Simulation summary

ordered Al₀.₂₅Ga₀.₇₅N in P3m1, No. 156 was studied in r²SCAN, where its formation enthalpy equals -0.9 eV atom⁻¹.

Within PBEsol, ordered Hf₀.₂₅Zr₀.₅Ti₀.₂₅N in C2/m, No. 12 (-1% uniaxial strain along [001]) is found to have a cell volume per atom of 11 Å³ per atom.

Within PBE, MoSi in P2₁3, No. 198 (-1.2% biaxial strain in the (110) plane) is found to have a cell volume per atom of 14 Å³ per atom.

Within r²SCAN, beta-Si₃N₄ in P6₃/m, No. 176 (started as P63/m) (remark: doubtful: it includes the strain energy of another functional's geometry) is found to have an E − E(I4̄3d) of -97.57 meV per atom.

Within PET-OMat-S (machine-learned potential), AlFe₃O₆ in R3, No. 146 is found to have a polycrystalline shear modulus in the Voigt-Reuss-Hill approximation of 93.84 GPa, a polycrystalline Young's modulus (Hill) of 242.8 GPa, a single-crystal elastic constant C11 of 344.9 GPa, a single-crystal elastic constant C12 of 151.0 GPa, a single-crystal elastic constant C13 of 121.3 GPa and a single-crystal elastic constant C33 of 299.2 GPa.

ordered AlP₀.₅As₀.₅ in P3m1, No. 156 (+1.5% uniaxial strain along [11-20]) was studied in GFN1-xTB (tight binding), where its strain energy E_s equals 1.302 meV per atom and its uniaxial stress (tension positive) equals 1.273 GPa.

Ti₃WSi₈ in Amm2, No. 38 was studied in PET-OMAD-S (machine-learned potential), where its polycrystalline shear modulus in the Voigt-Reuss-Hill approximation equals 88.47 GPa and its polycrystalline Young's modulus (Hill) equals 220.9 GPa.

A two-dimensional crystal of NbMoS₄ (+1.5% uniaxial strain in its plane, at right angles to a shortest lattice vector) was studied in r²SCAN, where its calculated band gap equals 0.0 eV.

Within r²SCAN, AuSn₃ in I4/mmm, No. 139 is found to have a mean density of states in a window of roughly ±0.2 eV centred on E_F of 0.448 states/eV per atom.

Within PBE, TaWC2 in P4/mmm is found to have a cell volume per atom of 11 Å³ per atom.

β-brass (CuZn) (-2.4% biaxial strain in the (110) plane) was studied in WC, where its mean density of states in a window of roughly ±0.2 eV centred on E_F equals 0.242 states/eV per atom and its mean Fermi speed equals 13.06 10⁵ m/s.

Within PBEsol, TiSiO₄ in P2, No. 3 (-1.2% uniaxial strain along [010]) is found to have an electron effective mass m* of 1.70 mₑ.

ordered Hf₁.₅Zr₁.₅CN in Pm, No. 6 (+1.6% biaxial strain in the (010) plane) was studied in LDA, where its a equals 5.708 Å, its b lattice parameter equals 3.209 Å, its unit-cell parameter c equals 8.119 Å, its crystal density equals 9.921 g cm⁻³, its average distance from each atom to its closest neighbor equals 2.238 Å and its minimum distance from N to its nearest neighbors equals 2.205 Å.

Experimentally, unstrained SiC (α, hexagonal, P63mc) has a hole mass of 1 m_e. 15R-SiC (-0.5% biaxial strain in the (0001) plane) was studied in PBEsol, where its m_h* (harmonic average over directions) equals 0.724 mₑ, its strain energy E_s equals 0.975 meV per atom and its half-trace of the in-plane stress tensor (compression negative) equals -3.047 GPa.

Within PET-OMat-S (machine-learned potential), PbVCSn in P3m1 (at 12 GPa) is found to have a cell volume per atom of 18 Å³ per atom.

Within LDA (VWN), K4PtNi in R-3m (+2% uniaxial strain along [1-100]) is found to have a net magnetic moment μ of 0.0 μB/atom.